Compound & Case & Method & Remark & O K-edge XAS cross section at the maximum of the sole peak [Mb] \\
\hline
low-density a-InGaZnO$_{4}$ (ρ = 4.75 g/cm³) & mean spectrum of 8 random O atoms, defect-free, quenched sample 1, 1 eV broadening, energy scale calibrated to ZnO's measured peak & r2SCAN with a full core hole & not checked against measurements; a learned potential made the glass & 0.90 \\